First-principles data

- Cl1 Li1 O2 in P4$_{2}$/ncm, free-standing 2D crystal, 1-layer-thick film: HSE12s computed band gap 5.73 eV
- Fe1 Rh1 Ta4 in P4/mcc: OFR2 (remark: doubtful: it includes the strain energy of another functional's geometry) heat of formation -0.21 eV per atom
- Rh1 Ti7 in Immm: MACE-MPA-0 (machine-learned potential) lowest zone-center optical phonon frequency (negative if imaginary) 57.52 cm^-1
- (11-20) Cl3 Li6 N1 surface in P-3m1, 5.4 Å thick: DFT-LDA E$_{vac}$ − E$_{VBM}$ 3.58 eV